formula & space group & case & theory & remark & result \\
\hline
LaNi2SbC & Cmcm & - & DFT-HSE06 & - & density of states within about 0.2 eV of the Fermi level 0.475 states/eV per atom \\
Pd5Ag2Cu & I4/mmm & - & DFT-HSE06 & doubtful & density of states within about 0.2 eV of the Fermi level 0.473 states/eV per atom \\
AlRb$_{2}$F$_{6}$ & P$\bar{3}$m1, No. 164 & in the unit cell of K$_{2}$AlF$_{6}$ & WC & - & density of states within about 0.2 eV of the Fermi level 1.561 states/eV per atom \\
Mg$_{5}$Sr & P6/mmm, No. 191 & - & LDA (VWN) & - & density of states within about 0.2 eV of the Fermi level 0.583 states/eV per atom \\
NbHf$_{2}$S$_{3}$Te$_{3}$ & P3m1, No. 156 & - & EV93 & - & density of states within about 0.2 eV of the Fermi level 0.503 states/eV per atom \\
Ta2Co & I4/mcm & +2% biaxial strain in the (110) plane, other dimensions held & r2SCAN+SOC & doubtful: the average over energy may be far from the value at the Fermi level itself, and can even change the other way & density of states within about 0.2 eV of the Fermi level 0.900 states/eV per atom \\
Sn$_{2}$Mg & P$\bar{6}$2m, No. 189 & - & rev-vdW-DF2 & doubtful & density of states within about 0.2 eV of the Fermi level 0.446 states/eV per atom \\
In$_{2}$AsN & P4/mmm, No. 123 & under an applied pressure of 2 GPa & r2SCAN+SOC & - & density of states within about 0.2 eV of the Fermi level 0.408 states/eV per atom; mean Fermi velocity 5.100 10⁵ m/s \\
CuSbAs2 & I-42d & - & DFT-PBEsol & - & density of states within about 0.2 eV of the Fermi level 0.164 states/eV per atom; shear modulus (Hill average) 26.65 GPa; Young's modulus (Hill average) 70.77 GPa; elastic constant C11 91.66 GPa; elastic constant C12 58.04 GPa; elastic constant C13 55.38 GPa \\
Hg$_{4}$S$_{3}$Se & I4/mmm, No. 139 & - & DFT-r2SCAN & - & density of states within about 0.2 eV of the Fermi level 0.432 states/eV per atom \\
TaTiW2 & P2/m & - & DFT-r2SCAN & - & density of states within about 0.2 eV of the Fermi level 1.034 states/eV per atom; mean Fermi velocity 4.109 10⁵ m/s; Drude plasma energy (mean over directions) 6.531 eV; resistivity times mean free path, ρλ (mean over directions) 6.439 10⁻¹⁶ Ω m² \\
Ag$_{2}$LiSi & Fm$\bar{3}$m, No. 225 & - & HISS & - & density of states within about 0.2 eV of the Fermi level 0.203 states/eV per atom; mean Fermi velocity 13.10 10⁵ m/s \\
Ba4SbAs & P4/mmm & - & DFT-r2SCAN & - & density of states within about 0.2 eV of the Fermi level 0.595 states/eV per atom; Drude plasma energy (mean over directions) 2.334 eV; Drude plasma energy (in the basal plane) 2.299 eV; Drude plasma energy (along c) 2.402 eV; resistivity times mean free path, ρλ (mean over directions) 39.16 10⁻¹⁶ Ω m²; resistivity times mean free path, ρλ (in the basal plane) 39.74 10⁻¹⁶ Ω m² \\
iridium monoboride & P6$_{3}$/mmc, No. 194 & - & DFT-PBEsol & - & density of states within about 0.2 eV of the Fermi level 0.144 states/eV per atom; Drude plasma energy (mean over directions) 4.698 eV; Drude plasma energy (in the basal plane) 4.498 eV; Drude plasma energy (along c) 5.074 eV; resistivity times mean free path, ρλ (mean over directions) 19.72 10⁻¹⁶ Ω m²; resistivity times mean free path, ρλ (in the basal plane) 25.58 10⁻¹⁶ Ω m² \\
Al$_{2}$ZnAgLa & I$\bar{4}$m2, No. 119 & - & BLYP & - & density of states within about 0.2 eV of the Fermi level 0.456 states/eV per atom \\
CoFeTiSi & F$\bar{4}$3m, No. 216 & biaxially strained by +1.5% in the (001) plane & DFT (LDA) & - & density of states within about 0.2 eV of the Fermi level 0.696 states/eV per atom; mean Fermi velocity 1.825 10⁵ m/s \\
AgCuGa & P-6m2 & - & r2SCAN-L & - & density of states within about 0.2 eV of the Fermi level 0.282 states/eV per atom; mean Fermi velocity 9.596 10⁵ m/s \\
AuCuBa$_{2}$O$_{4}$ & P4/mmm, No. 123 & - & DFT-PBEsol & doubtful & density of states within about 0.2 eV of the Fermi level 0.636 states/eV per atom \\
In2SnSTe2 & P3m1 & - & HISS & - & density of states within about 0.2 eV of the Fermi level 0.042 states/eV per atom \\
WLuMgCaO$_{6}$ & Cm, No. 8 & in the unit cell of CaMgScWO$_{6}$ & r2SCAN+D3(BJ) & - & density of states within about 0.2 eV of the Fermi level 0.462 states/eV per atom \\
HfNb5 & C2/m & on the lattice of TiNb5 & DFT-r2SCAN & - & density of states within about 0.2 eV of the Fermi level 1.349 states/eV per atom \\
Nb$_{3}$B$_{4}$ & Immm, No. 71 & biaxially strained by -2.4% in the (100) plane & DFT (LDA) & - & density of states within about 0.2 eV of the Fermi level 0.269 states/eV per atom; energy relative to the unstrained cell 25.75 meV/atom; mean in-plane stress, positive in tension -17.50 GPa \\
TaBTe & R$\bar{3}$m, No. 166 & - & HSE06+D3(BJ) & - & density of states within about 0.2 eV of the Fermi level 0.162 states/eV per atom; shear modulus (Hill average) 100.7 GPa; Young's modulus (Hill average) 233.2 GPa; elastic constant C11 329.7 GPa; elastic constant C12 60.70 GPa; elastic constant C13 32.98 GPa \\
Co$_{3}$Ni & Pm$\bar{3}$m, No. 221 & - & DFT (LDA) & - & density of states within about 0.2 eV of the Fermi level 1.082 states/eV per atom; mean Fermi velocity 3.157 10⁵ m/s; spin polarisation near the Fermi level -66.63 %; largest spin moment on one atom 1.629 μB \\